DFT results

| formula | space group | method | result |
|---|---|---|---|
| Cs₃SrGe₂Cl₉ | P-3m1 | r2SCAN + SOC | spin-splitting energy ΔE (VB) 0.00 meV; α (VB spin splitting) 0.00 eV Å; conduction-band split-off energy 0.19 eV; conduction-band spin splitting 0.00 meV; linear spin-splitting coefficient of the conduction band 0.00 eV Å |
| Cs2KAmBr6 | Fm-3m | r2SCAN+rVV10 | effective valence band density of states (300 K) 3.9e+20 cm⁻³; valence-band separation E_v1 − E_v2 within the VBM spin channel 0.00 eV; energy spacing ΔE between the α- and β-spin valence-band tops 1.11 eV |